Calculated properties

Li2Mn2GeO5 (space group P21) by r2SCAN => cell volume per atom 12 Å³ per atom
Ca$_2$Zr$_4$MnZnAs$_7$ (space group R3m) by r2SCAN => mass per unit volume 5.65 g/cm3, formation energy ΔE$_{cp}$ relative to the most competing phases 40 meV atom⁻¹, energy of cohesion 4.60 eV/atom, density of states at the Fermi level 0.35 per eV per atom